Ti on Hf's site in a stack of amorphous HfO2 between TiN(001) electrodes with 5.2 more O per nm², 2.6 Å from the electrode's outer plane at interface 1, at a site bonded to 1 N + 7 O, 8.6×10¹³ per cm² by r2SCAN (remark: one site in one model) → defect-induced gain in Bader electrons of the electrode -0.01, shortest bond length of the Ti atom, to O 1.8 Å, Bader charge on Ti 2.32 e